First-principles data

1. cubic C (Fd-3m), C self-interstitial next to a substitutional S impurity, charge +1, spin 1/2, about C1 symmetry, nucleus: S with 5 C at 1.65 to 1.78 Å, part of the defect, 2.79 Å from the atom with the most spin: PBEsol on HSE06 geometries ³³S quadrupolar coupling constant C<sub>Q</sub> 6.27 MHz, integrated spin magnetization in the atom's Voronoi volume 0.017 electrons
2. m-HfO<sub>2</sub>, substitutional S on the O site next to substitutional S on the O site, charge +1, spin 1/2, on the O site with 3 Hf at a mean 2.08 Å and the O site with 3 Hf at a mean 2.08 Å, about C1 symmetry, nucleus: S with 3 Hf at 2.42 to 2.60 Å, 1 S at 2.54 Å and 4 O at 2.60 to 2.78 Å, part of the defect and with the most spin: DD-PBE0 on HSE06 geometries (remark: this charge is never the stable one) ³³S quadrupolar coupling constant C<sub>Q</sub> -25.1 MHz, integrated spin magnetization in the atom's Voronoi volume 0.470 electrons